formula, space group, system, functional, remark, result
Mg3CdTe4, P-43m, "Sb on Te's site, an ordered alloy", HSE06 hybrid DFT, a charge may not be stable; not checked against measurements, highest stable charge 3 e
reaction NiCp(NO)* → Ni(Cp)* + NO* on Ni/Si-terminated NiSi(111) precovered with 2.6 N(CH3)2 per nm², -, slab cell with a surface area of 1.16 nm², harmonic transition-state theory on RPBE//rev-vdW-DF2, "the layer rearranges into a higher form than its reference, and a lower one may exist; may be too fast, as any rise to the separated fragments isn't counted", "log10 of the reaction probability per collision from the gas (300 °C, if the layer doesn't block it) -12.5"
gaseous Rh(PH3), -, name: (phosphine)rhodium, G0W0@ωB97X-D3(BJ)//ωB97X-D3(BJ), not checked against measurements, "binding energy of occupied level 1 (counted from the highest, with levels of like energy grouped) 6.6 eV; binding energy of occupied level 2 (counted from the highest, with levels of like energy grouped) 7.3 eV; binding energy of occupied level 3 (counted from the highest, with levels of like energy grouped) 7.8 eV; binding energy of occupied level 4 (counted from the highest, with levels of like energy grouped) 8.3 eV; binding energy of occupied level 5 (counted from the highest, with levels of like energy grouped) 8.9 eV; binding energy of occupied level 6 (counted from the highest, with levels of like energy grouped) 11.8 eV"
cubic TiC, No. 225, "Pd-for-Ti substitution, Δμi ≤ 0 and vacancy E_f ≥ 0 as the only bounds on the rich limits, no limits from other compounds", RPBE on r²SCAN geometries, not checked against measurements, "solution energy (Ti-rich, Pd from bulk Pd) 3.61 eV; solution energy (C-rich, Pd from bulk Pd) 3.11 eV"
O diffusion in Ru (bulk), -, -, RPBE+D4, the same calculation in r2SCAN missed its lab check, migration barrier of the interstitial O 0.96 eV
"O-deficient, Ba-doped monoclinic Hf0.75Zr0.25O2 (P21/c), 6.25% of cation sites holding Ba and 3.12% of O sites empty for charge neutrality", -, "0 GPa, Hf23Zr7Ba2O62 quasirandom supercell, single configuration", r2SCAN meta-GGA, not checked against measurements, shortest edge of the pseudocubic cell 5.111 Å; middle edge of the pseudocubic cell 5.259 Å; longest edge of the pseudocubic cell 5.311 Å
clean Cu(111) surface, -, "O atom (bonded to H and C; donating an H bond to O) of intact adsorbed 2,2,6,6-tetramethyl-3,5-heptanedione (enol), areal coverage of 0.67 per square nanometer", r²SCAN+rVV10, -, bond length O-H 1.02 Å; bond length O-C 1.32 Å; hydrogen-bond length from H to its acceptor (donated to O) 1.55 Å; height above the adsorbate-free surface's top heavy atom 2.7 Å
otherwise H-terminated 4H-SiC(0001), -, "reaction H(g) + SiH2Cl* → SiH2* + HCl(g) (abstraction by a radical) at a surface Si atom, neighbouring Si atom carrying H, lateral cell area 0.98 nm²", transition-state theory on RPBE//r²SCAN+rVV10, r2SCAN+rVV10 missed its lab check on barriers, "log10 of the rate of crossing the barrier in s⁻¹ (from the gas at 1 Torr, per free site, 1100 °C) 4.5; log10 of the rate of crossing the barrier in s⁻¹ (from the gas at 1 Torr, per free site, 1350 °C) 4.7; log10 of the rate of crossing the barrier in s⁻¹ (from the gas at 1 Torr, per free site, 1600 °C) 4.8"
Si, -, "Mn interstitial next to a substitutional Au atom, charge -1, spin 5/2, about C3v symmetry, nucleus: Si with 4 Si at 2.32 to 2.36 Å, 4.82 Å from the atom with the most spin, mean of 3 alike", PBEsol on HSE06 geometries, not a gapped ground state in this method; sensitive to the k-mesh; the isotropic part lacks core polarization, isotropic ²⁹Si hyperfine coupling a -12.7 MHz; axial ²⁹Si hyperfine coupling b (A∥ = a + 2b) -1.26 MHz
amorphous HfO2 with 6.7 F per nm², -, "surface F atom (bonded to Hf; accepting an H bond from N; 1.6 Å below the adsorbate-free surface's top heavy atom) beside intact adsorbed NH3, coverage 0.84 per nm²", r²SCAN ΔSCF on r²SCAN+rVV10 geometries, "its lab check passed, but had no case like this; one small patch, and a learned potential made the glass; the surface is metastable, as it has a lower form; a bond of the surface opens", "core-level F 1s binding energy (from the vacuum level of the adsorbate-free surface, calibrated to one measured line) 690.55 eV"
bare GaN(10-10), -, "C atom (bonded to 3 H and C; C-C 1.52 Å) of intact adsorbed SiH3(NiPr2), coverage 1.01 per nm²", PBEsol ΔSCF on r²SCAN+rVV10 geometries, "its lab check passed, but had no case like this; at best metastable, as a reacted form is lower", "core-level C 1s binding energy (from the vacuum level of the adsorbate-free surface, calibrated to one measured line) 290.00 eV"
WOF* dissociation into WF* and O* on the Si-terminated (112) surface of tetragonal WSi2 with 9.6 preadsorbed F atoms per nm², -, slab cell with a surface area of 1.24 nm², RPBE//rev-vdW-DF2, "the surface itself rearranges; the layer rearranges into a higher form than its reference, and a lower one may exist; the barrier may be too high, as the path starts above the reactants' lowest state; may include a further rebuilding of the surface", activation barrier from the adsorbed reactant 1.51 eV